When In₃Al₃N₅P in P3m1 is calculated with PBEsol, the volume is 14.0 Å³ per atom.